Calculated properties

- melt-quenched amorphous InGaZnO4 (quench rate 3 K/ps), In atom (bonded to 6 O; to 7 O without the defect; 2.60 Å from the defect) at interstitial H (charge +1; as a hydroxyl; nearest metals In at 2.6 Å, In at 2.6 Å, In at 2.6 Å, Zn at 2.7 Å and Zn at 3.0 Å): LAK on r2SCAN geometries (remark: such values missed their lab check, which had only other elements; a learned potential made the glass) ¹¹⁵In NMR quadrupolar coupling parameter C_Q -151 MHz
- low-cristobalite SiO2(101) carrying 4.9 single silanol (≡Si–OH) sites per nm², etch step (*O)2(*S)SiF + HF(g) + NH3(g) → (*O)2SiF2 + *SH + NH3(g) (HF breaking the Si-S back bond, with NH3 as the proton's relay; S in place of one of the site's O neighbours), 1.63 nm² slab model: HSE06-D3(BJ)//r2SCAN+rVV10 with a CCSD(T) cluster correction (remark: not checked against measurements) energy of the separated products relative to the separated reactants -0.13 eV, reaction energy ΔEr (free reactants to adsorbed products, desorption excluded) -0.84 eV, desorption energy E_des of the volatile product 0.72 eV
- gaseous VO(NH2), name: amidooxovanadium: G0W0@ωB97X-D3(BJ)//ωB97X-D3(BJ) (remark: not checked against measurements) ionization energy of occupied level 7, counted from the highest, degenerate levels grouped 11.6 eV, ionization energy of occupied level 8, counted from the highest, degenerate levels grouped 13.2 eV, ionization energy of occupied level 9, counted from the highest, degenerate levels grouped 15.8 eV, ionization energy of occupied level 10, counted from the highest, degenerate levels grouped 25.5 eV, ionization energy of occupied level 11, counted from the highest, degenerate levels grouped 26.9 eV
- a-In–Ga–Zn–O with cation ratio In:Ga:Zn = 1:1:2, Ga atom (with a share of the trapped electrons; neighbours O at 1.84, 1.90 and 2.03 Å; nearest metal Zn at 2.56 Å; 1.59 Å from the defect) at an O vacancy (charge 0; the missing O was bonded to 2 In, 1 Ga and 1 Zn; nearest metals Ga at 1.6 Å, In at 1.9 Å, Zn at 2.3 Å, In at 2.7 Å and Ga at 3.0 Å): HSE06 on r2SCAN geometries (remark: such values missed their lab check; a learned potential made the glass; includes a lasting rearrangement of the glass) quadrupole interaction constant C_Q of the ⁷¹Ga nucleus 23.6 MHz, asymmetry parameter of the nuclear quadrupole interaction 0.65
- the reaction SiH2I2* → SiHI2* + H* on Ni/Si-terminated NiSi(111) precovered with 1.9 dmap per nm², 1.54 nm² cell, dmap: 1-dimethylamino-2-propoxide: rev-vdW-DF2 (remark: the layer has a lower arrangement that the search missed) Si-H bond length in the transition state (breaking bond) 1.97 Å, ν‡ (magnitude of the imaginary frequency, fixed slab) 290 cm-1, q_ads(TS), net Bader charge -0.37 e, zero-point energy contribution to the forward activation barrier -0.06 eV
- Sn at the coincidence interface of Cu(111) with W(110), one solute atom per 1.11 nm², matched at 10:8 surface cells, rotated by 5.3°, W strained by -0.3% and -2.3%: r²SCAN (remark: not checked against measurements; an idealized interface, with no sites tried inside the W; the conductor would break within itself first) free-surface segregation energy in copper, solute on the Cu fracture surface, referenced to a bulk substitutional site (negative if bound) -1.52 eV
- wurtzite beryllium oxide, oxygen monovacancy, μ_tot(q = -1) = 1 μB, μ_tot(q = -2) = 0 μB: r²SCAN (remark: one charge is never the lowest (negative U)) offset ΔQ of the potential energy curve minima for charge states -1 and -2 3.30 amu^½ Å, largest atomic displacement between the -1 and -2 charge states 0.58 Å
- charge-compensated Ca-doped tetragonal ZrO2 (P42/nmc) with Ca on 6.25% of cation sites and vacancies on 3.12% of O sites, polar-phase (111) in-plane lattice, ε∥ = 0%, this phase in its lowest-energy epitaxial orientation, single quasirandom Zr30Ca2O62 supercell: r²SCAN (remark: not checked against measurements; the tetragonal cell has distorted in this method) smallest of the three pseudocubic lattice parameters 5.138 Å, median of the three pseudocubic lattice parameters 5.140 Å, longest pseudocubic axis 5.185 Å
- wurtzite GaN in P63mc, B on Ga's site next to F on N's site, charge +1, spin 1/2, about C1 symmetry, nucleus: Ga with 4 N at 1.93 to 1.96 Å, 3.15 Å from the atom with the most spin: HSE (remark: this charge is never the stable one) ⁶⁹Ga nuclear quadrupole coupling eQV_zz/h 3.24 MHz, nuclear quadrupole coupling asymmetry η 0.72, integrated spin magnetization in the atom's Voronoi volume 0.011 electrons, Ns↑ − Ns↓ in the atom's PAW sphere 0.004 electrons, p-orbital spin population in the atom's PAW sphere 0.004 electrons, d-orbital spin population in the atom's PAW sphere 0.002 electrons
- gaseous Co(CO)(NO)(py), name: carbonyl(nitrosyl)(pyridine)cobalt: binary-encounter-Bethe (BEB) theory on Hartree-Fock orbitals with an ωB97M-V threshold (remark: not checked against measurements; its ionization threshold is unsure; spin-contaminated) maximum total electron-impact ionization cross section 19.1 Å², E(σ_max) for electron-impact ionization 92 eV
- near-interface carbon interstitial in SiO2/4H-SiC(1-100), 1.0 Å from interface 2 in the amorphous SiO2 layer, with 1 C and 3 Si nearest neighbors at charge +2 versus 1 C and 2 Si at charge -2: HISS (remark: one site in one model; includes a wider rearrangement of the stack; the defect moves or rebonds away from this site; not converged with the cell's size; its depth differs with its charge; the same calculation in HSE06 missed its lab check) effective electron correlation energy, U_eff, of the defect in charge state +1 -0.14 eV, effective electron correlation energy, U_eff, of the defect in charge state -1 -0.17 eV
- clean monoclinic ZrO2(001) surface, etch step COF2(g) → COF (on 1 O and 1 Zr) + F (on 2 Zr), with the surface's Zr-O and Zr-O formed, and Zr-O parted (COF2 breaking its C-F bond), A = 1.07 nm² per surface cell: r2SCAN+rVV10 (remark: not checked against measurements; a higher saddle may lie on the way; no saddle was found; the barrier from the intact adsorbed state is unknown; the saddle covers only a later part of the step; the surface is metastable, as it has a lower form) activation energy from the initial state 0.00 eV